- samarium magnesium germanide Sm₂MgGe₂ in Cmmm, No. 65: r²SCAN (remark: 4f levels left out) calculated E$_{gap}$ 0.00 eV
- KYSe2 in R-3m: HSE06 calculated E$_{gap}$ 2.77 eV
- Sr6Mn2TiGe3O18 in P-3m1: HSE06 calculated E$_{gap}$ 2.74 eV
- Ga15PbSnSb15 in R3m: HSE06 calculated E$_{gap}$ 0.53 eV